Compound  Space group  System  Method  Remark  Result
MgLaAgAu  R3m, rhombohedral  -  PBEsol  -  resistivity times mean free path, ρλ (mean over directions) 11.84 10⁻¹⁶ Ω m²; resistivity times mean free path, ρλ (in the basal plane) 9.931 10⁻¹⁶ Ω m²; Poisson's ratio (Hill average) 0.330; longitudinal speed of sound in a polycrystal 3.466 km/s; transverse speed of sound in a polycrystal 1.745 km/s; elastic Debye temperature 205.3 K
Y2Sc2CSb2  I4/mmm, tetragonal  -  PBEsol  -  elastic constant C33 178.4 GPa; elastic constant C44 27.37 GPa; Poisson's ratio (Hill average) 0.265; longitudinal speed of sound in a polycrystal 5.155 km/s; transverse speed of sound in a polycrystal 2.916 km/s; elastic Debye temperature 345.4 K
Sn3C  P-3m1, trigonal  -  HSE06  without LO-TO splitting  highest zone-center phonon 590 cm⁻¹
RbKZn2P2  P-3m1  -  SevenNet-0 (machine-learned potential)  -  elastic constant C44 10.98 GPa; Poisson's ratio (Hill average) 0.283; longitudinal speed of sound in a polycrystal 4.011 km/s; transverse speed of sound in a polycrystal 2.205 km/s; elastic Debye temperature 247.4 K
Ba5SrZn2  I4/mmm  -  BEEF-vdW  -  volume 48.0 Å³ per atom
FeCoSi2  P4/mmm, tetragonal  -  mBEEF  -  density of states within about 0.2 eV of the Fermi level 0.340 states/eV per atom; mean Fermi velocity 4.043 10⁵ m/s; spin polarisation near the Fermi level 68.81 %; largest spin moment on one atom 0.638 μB
MnInGaTe4  I-4, tetragonal  -  PBEsol  not the ground state  volume 31.5 Å³ per atom
Ba2AuO2I  R-3m, rhombohedral  -  DSH  -  calculated band gap 4.76 eV
Cs2KInBrCl3  Pm, monoclinic  -  r2SCAN  -  density 3.283 g/cm³; mean distance to the nearest neighbour 3.248 Å; lattice constant a 8.249 Å; lattice constant b 4.751 Å; lattice constant c 8.285 Å; β of the conventional cell 109.3 °
rock-salt TaC  Fm-3m  -  r2SCAN  without LO-TO splitting  highest zone-center phonon 541 cm⁻¹
In2Ga2Al3Sb7  R3m, rhombohedral  -  r2SCAN  without LO-TO splitting  highest zone-center phonon 326 cm⁻¹
K2MgH3F  Immm, orthorhombic  +2% biaxial strain in the (001) plane, other dimensions held  PET-MAD-S 1.6 (machine-learned potential)  -  energy relative to the unstrained cell 2.903 meV/atom; mean in-plane stress, positive in tension 1.431 GPa
AuAsSe  Cm, monoclinic  -  HSE06+D3(BJ)  -  volume 20.3 Å³ per atom
MgZn4S3Te2  Imm2  -  RS-DDH  -  calculated smallest direct gap 2.261 eV
ZrTa5  P2/m, monoclinic  -  EAM (force field)  -  volume 18.7 Å³ per atom
NaAgHgGeSSe3  P1, triclinic  -1% biaxial strain in the (010) plane  HSE06  without LO-TO splitting  highest zone-center phonon 371 cm⁻¹